With optPBE-vdW, we obtain for rhombohedral LaIrCo₂ [R-3m] (at the lattice parameters of LaFeCo₂) a magnetic moment of 0.43 μB/atom.

Calculations on GdVO4 [P4/nbm] (-3% uniaxial strain along [110], other dimensions held) with PBEsol+U yield a magnetic moment of 1.17 μB/atom.

With PBEsol+SOC, we obtain for D019 Ni₃In a magnetic moment of 0.12 μB/atom.

With OFR2, we obtain for Ni4N [Pm-3m] a magnetic moment of 0.28 μB/atom.

Calculations on rhombohedral VPbO₂ [R-3m] (+3% strain applied along the [1-100] axis) with LDA yield a magnetic moment of 0.43 μB/atom.

With HSE06, we obtain for MnPd3O6 [Cmmm] a magnetic moment of 0.50 μB/atom.

With BEEF-vdW, we obtain for orthorhombic MnIr₂ [Cmmm] (ε = +3.6% along [010], all other strain components zero) a magnetic moment of 0.87 μB/atom.

Calculations on KMnSe2 [I-4m2] with optB88-vdW yield a magnetic moment of 1.00 μB/atom.

With GGA-PBEsol, we obtain for tetragonal AuNi₂Zn [I-4m2] (at the lattice parameters of AuCu₂Zn) a magnetic moment of 0.00 μB/atom.

With MVS, we obtain for tetragonal DyIrSi₃ [I4mm] (-1% strain applied along the [100] axis) (remark: doubtful: the cells may be in different spin or electronic states, so their differences needn't come from the stated change) a magnetic moment of 0.95 μB/atom.

With GGA-PBEsol, we obtain for CsCl-type MnRh (ε_biax = +0.8% in the (110) plane) a magnetic moment of 2.03 μB/atom.

Calculations on orthorhombic CaNiO₂ [Cmcm] with LDA yield a magnetic moment of 0.10 μB/atom.